First-principles data

At the DD-RSH-CAM level, the S_N defect in silicon carbodiimide nitride (space group Aea2) (on the 8b site with 1 C neighbours at a mean 1.21 Å) (remark: a charge may not be stable; the carriers may be the host's own; this method missed its lab check) shows a triple acceptor level (2-/3-) above Ev of 7.16 eV and a triple acceptor level (2-/3-) below Ec of 0.30 eV. At the r²SCAN with HSE06 band edges level, Bi on Al's site in YAl3N4 (space group Cm) (an ordered alloy, on the 2a site with 4 N neighbours at a mean 1.96 Å) (remark: spin-orbit coupling matters here, and is left out; the host's gap may be too narrow) shows a double donor level (2+/+) above Ev of 0.84 eV, a double donor level (2+/+) below Ec of 2.87 eV, a donor level (+/0) above Ev of 1.49 eV and a donor level (+/0) below Ec of 2.22 eV.